{"formula": "Co2 Fe7", "sg": "P-3m1, trigonal", "xc": "optPBE-vdW", "average DOS within approximately ±0.2 eV of the Fermi level [states/eV per atom]": 0.554, "spin polarization ratio near the Fermi energy [%]": -4.44, "maximum atom-resolved spin moment [Bohr magnetons]": 2.602}
{"formula": "Al2 Ni4 Sn1 Y1", "sg": "R-3m, rhombohedral", "xc": "vdW-DF2", "average DOS within approximately ±0.2 eV of the Fermi level [states/eV per atom]": 0.716}
{"formula": "NbCoCu4", "sg": "F-43m", "case": "+1.5% biaxial strain in the (001) plane", "xc": "r2SCAN+rVV10", "remark": "doubtful: the average over energy may be far from the value at the Fermi level itself, and can even change the other way", "average DOS within approximately ±0.2 eV of the Fermi level [states/eV per atom]": 0.375}
{"formula": "ScCr2Ge2", "sg": "I4/mmm", "case": "-0.5% biaxial strain in the (001) plane", "xc": "HSEsol", "average DOS within approximately ±0.2 eV of the Fermi level [states/eV per atom]": 0.255, "maximum atom-resolved spin moment [Bohr magnetons]": 3.458, "E_strain [meV/atom]": 0.476, "⟨σ∥⟩ (tension positive) [GPa]": -0.932}
{"formula": "Fe4 Ni2 Pd1 Pt1", "sg": "Cmmm, orthorhombic", "case": "under an applied pressure of 5 GPa", "xc": "LDA", "average DOS within approximately ±0.2 eV of the Fermi level [states/eV per atom]": 0.704, "spin polarization ratio near the Fermi energy [%]": -18.88, "maximum atom-resolved spin moment [Bohr magnetons]": 2.567, "orbital moment m_orb of the most strongly magnetic element [Bohr magnetons]": 0.057}
{"formula": "MnFe5Tl4", "sg": "P4/mmm", "case": "on the lattice of MnFe5Al4", "xc": "HSE", "remark": "doubtful: a control may not isolate what it is meant to, or may not be quite as described", "average DOS within approximately ±0.2 eV of the Fermi level [states/eV per atom]": 0.382, "spin polarization ratio near the Fermi energy [%]": -44.82, "maximum atom-resolved spin moment [Bohr magnetons]": 3.406}
{"formula": "Cu4 Ge1 Si1 Zr3", "sg": "P-6, hexagonal", "xc": "GGA-PBEsol", "average DOS within approximately ±0.2 eV of the Fermi level [states/eV per atom]": 0.372}
{"formula": "Ir2 Sc2 Zn1", "sg": "Immm, orthorhombic", "xc": "SG4", "average DOS within approximately ±0.2 eV of the Fermi level [states/eV per atom]": 0.536}
{"formula": "Ca5 Pt4", "sg": "C2/m, monoclinic", "case": "biaxial ε∥ = +2.25%, (001) plane", "xc": "r2SCAN-L", "remark": "doubtful: the k-mesh, or the interpolation on it, may be too coarse", "average DOS within approximately ±0.2 eV of the Fermi level [states/eV per atom]": 0.283}
{"formula": "Co1 Nb2", "sg": "P-3m1, trigonal", "case": "-3% biaxial strain in (0001), no Poisson relaxation", "xc": "GGA-PBEsol", "average DOS within approximately ±0.2 eV of the Fermi level [states/eV per atom]": 0.900, "spin polarization ratio near the Fermi energy [%]": 18.47, "maximum atom-resolved spin moment [Bohr magnetons]": 0.801, "MAE (positive for easy axis) [meV/atom]": 0.019, "MCA energy density (+ easy axis, − easy plane) [MJ/m³]": 0.220, "orbital moment m_orb of the most strongly magnetic element [Bohr magnetons]": 0.040}
{"formula": "Hf1 In1 V2", "sg": "P4/mmm, tetragonal", "xc": "r2SCAN+SOC", "remark": "not the ground state; doubtful", "average DOS within approximately ±0.2 eV of the Fermi level [states/eV per atom]": 1.297}
{"formula": "SnZrVTe6", "sg": "Cm", "xc": "r2SCAN+rVV10", "average DOS within approximately ±0.2 eV of the Fermi level [states/eV per atom]": 0.601, "spin polarization ratio near the Fermi energy [%]": 33.25, "maximum atom-resolved spin moment [Bohr magnetons]": 1.932}